DLPNO-CCSD(T)/CBS//B3LYP-D4 plus ωB97M-V/SMD solvation predicts that the HF2⁻-induced splitting of the Si–Si linkage in SiH2F-SiH3 (a molecular model of silicon) in water with NH4⁺ present (reactants plus 3 explicit H2O, preformed etchant complex conc. 1 M, associative mechanism) (remark: this method missed its lab check; the change with temperature is unreliable) has a lg(k/s⁻¹) per bond from Eyring theory at 80 °C and c(preassociated etchant) = 1 mol/L of -0.4.
RPBE on rescaled r2SCAN geometries gives a free-standing 0.46 nm diameter [110] nanowire of PtAl2 (space group Fm-3m) (4 atoms per repeat, as Al3Pt, 300 K, current along the wire) (remark: not checked against measurements) a ballistic conductance G with a rigid -0.2 eV shift of the Fermi level of 1.95 G₀, a ballistic conductance G with a rigid -0.1 eV shift of the Fermi level of 3.37 G₀, a ballistic conductance G with a rigid +0.1 eV shift of the Fermi level of 3.87 G₀ and a ballistic conductance G with a rigid +0.2 eV shift of the Fermi level of 2.19 G₀.
r2SCAN ΔSCF gives the Cu-Se pair (Cu_{Ga}–Se_{As}) in GaAs (charge -1, atom: As with 1 Cu at 2.35 Å and 3 Ga at 2.42 to 2.43 Å, 2.4 Å from the defect) (remark: such values missed their lab check; one k-point can split like atoms by about 0.3 eV) an As 3d binding energy shift with respect to the pristine bulk of -0.69 eV, an As 3d BE shift due to initial-state effects, relative to the perfect lattice of -0.71 eV and a final-state contribution to the As 3d core-level shift relative to the perfect crystal of 0.02 eV.
r²SCAN predicts that an O atom (bonded to 1 In and 2 Ga; 2.89 Å from the defect) at interstitial H (charge -1; as H on metal; nearest metals Ga at 1.6 Å, In at 2.5 Å, In at 2.8 Å, In at 3.0 Å and Ga at 3.2 Å) in amorphous indium-gallium oxide (2:1 In:Ga) (remark: not checked against measurements; a learned potential made the glass; usually not the lowest form at this charge; without the cell's charged background, about 0.2 eV higher per unit of positive charge; with the core hole its sign may differ) has an initial-state O 1s core-level shift (CLS) from the mean O binding energy in the defect-free film of -0.23 eV and an initial-state O 1s core-level shift (CLS) from the same atom's binding energy in the pristine structure of -0.10 eV.
r²SCAN gives migration of the Li interstitial in ZrB2 (space group P6/mmm, #191) a lithium Bader net charge in the minimum-energy state of 0.76 e, a Li magnetic moment in the lowest-energy configuration of 0 μB, a defect-induced volume change upon relaxation, lowest-energy state of 9.3 Å^3, a shortest Li–B interatomic distance in the most stable configuration of 1.89 Å and a shortest Li–Zr interatomic distance in the most stable configuration of 2.05 Å.
r2SCAN on HSE06 geometries gives a pair made of Au on a lattice site and vanadium at an interstitial site in Si (charge +1, spin 1/2, about C2v symmetry, nucleus: Si with 4 Si at 2.34 to 2.36 Å, 4.81 Å from the atom with the most spin, mean of 2 alike) (remark: the ground state is unsure; may be spin-contaminated) a Voronoi spin population of the atom of 0.014 electrons.
LC-ωPBE-D3(BJ)/SMD//B3LYP-D4 predicts that the cleavage of the Si–O bond by aqueous F⁻ in the Si(OSiH3)(OH)2-OSiH3 cluster model of SiO2 (no added explicit waters, c(etchant) = 1 mol dm⁻³, via an associative pathway) (remark: this method missed its lab check; with so few waters the barrier may be far off) has a largest free energy barrier at 25 °C measured from the reactants or any preceding minimum of 46.3 kJ mol⁻¹ and a log10(k_Eyring/s⁻¹) per bond at 25 °C with 1 mol/L etchant of 4.7.
rev-vdW-DF2 with HSE06 band edges predicts that interstitial Ni in Ga3AlP4 (space group P-43m) (an ordered alloy, with the pure elements as reservoirs) (remark: a lower state may be missing; not checked against measurements) has a defect formation energy with E_F halfway between the VBM and CBM of 1.24 eV and a stable charge state q at midgap E_F of 0.00 e.
r²SCAN predicts that an O atom (bonded to 3 In; 2.98 Å from the defect) at an O vacancy (charge +2; the missing O was bonded to 3 In; nearest metals In at 2.1 Å, In at 2.2 Å, In at 2.5 Å, In at 3.4 Å and In at 3.8 Å) in amorphous In2O3 (remark: such values missed their lab check; a learned potential made the glass) has a ¹⁷O C_Q of 5.56 MHz and a quadrupolar asymmetry parameter η_Q of 0.37.
HSE gives the Ba-H pair (Ba_{Hf}–H_{i}) in monoclinic HfO2 (space group P2_1/c, #14) (charge 0, spin 1/2, about C1 symmetry, nucleus: Hf with 7 O at 2.00 to 2.77 Å, 2.77 Å from the atom with the most spin) (remark: this charge is never the stable one; the isotropic part lacks core polarization) an isotropic hyperfine coupling constant of ¹⁷⁷Hf of -14.8 MHz and a ¹⁷⁷Hf anisotropic hyperfine parameter b (A∥ = a + 2b) of 0.33 MHz.
r2SCAN+rVV10 predicts that the reaction Ti(NMe2)4 → Ti(NMe2)3* + NMe2* (dissociative adsorption) on bare Ta(110) (1.23 nm² cell) has a zero-point vibrational energy (ZPVE) correction to the barrier height, measured from the adsorbed state of 0.00 eV, a ZPE correction to the transition state energy, referenced to the separated reactants of -0.06 eV, a ΔZPE_ads before reaction of -0.07 eV and a ZPE contribution to the overall reaction energy, from the separated reactants to the product of -0.05 eV.
r2SCAN on HSE06 geometries predicts that La on Zr's site next to Y on Hf's site in HfZrO4 (space group Pc) (polar orthorhombic phase, Hf and Zr in alternate (001) planes, charge -1, spin 1/2, about C1 symmetry, nucleus: La with 8 O at 2.27 to 2.84 Å, part of the defect, 2.33 Å from the atom with the most spin) (remark: this charge is never the stable one; the isotropic part lacks core polarization) has an isotropic HFCC for lanthanum-139 of 113 MHz and an axial component T of the ¹³⁹La A-tensor (A∥ = a_iso + 2T) of 52.9 MHz.